Simulation summary

## 4H-SiC (P6₃mc), manganese substituting for silicon, 4H, Si(k) site, charge state -1, 4 unpaired electrons, free-carrier scattering neglected, directionally averaged
PBEsol (partly with r2SCAN force constants) + T-matrix and Boltzmann transport results
remark: the same calculation in r2SCAN missed its lab check on dopants that give free carriers; the defect's scattering is probably a little low; leaves out scattering by the defect's spin or reorientation; rough, as its electronic state depends on the k-points; rough, as an atom is too loosely held to be harmonic; sensitive to a small gap between the defect's levels
threshold defect concentration (lowering the lattice thermal conductivity at 300 K by 10%): 1.4e+18 cm⁻³
threshold defect concentration (lowering the lattice thermal conductivity at 300 K by 50%): 1.8e+19 cm⁻³